[PBEsol] ZnTlGaO4 (R3m), +2.25% biaxial strain in the (10-10) plane: calculated Eg = 0.27 eV
[LDA] Co₄TaW (F-43m, no. 216), NM calculation: near-Fermi-level density of states (DOS, window half-width ≈ 0.2 eV) = 1.728 states/eV per atom
[PBE] PdTa2S4Se2, sheet, +2% biaxial strain in its plane: mean nearest-neighbor separation = 2.467 Å, distance between the outermost atomic planes = 3.575 Å, d_min(Ta–first shell) = 2.501 Å, longest Ta bond length in the first coordination shell = 2.781 Å
[PBE] O₁₃Zr₈ (R-3, no. 148): hole effective mass (harmonic mean over directions) = 0.658 m_e, VRH shear modulus G = 60.18 GPa, modulus of elasticity (Hill average) = 158.4 GPa, elastic stiffness constant C11 = 224.2 GPa, elastic stiffness constant C12 = 110.9 GPa